Calculated properties

C2 adsorbed on the Rh(100) surface by r2SCAN+rVV10//rev-vdW-DF2 (remark: the same calculation in rev-vdW-DF2 missed its lab check) → formation energy (against CH4(g) and H2(g)) 3.27 eV
CH3CHI adsorbed on Mo(110) precovered with 5.3 Br per nm², 1.12 nm² cell by optB88-vdW//rev-vdW-DF2 (remark: the same calculation in rev-vdW-DF2 missed its lab check on clean surfaces; an adsorbed state may be short-lived) → formation energy (against CH4(g), HI(g) and H2(g)) 2.97 eV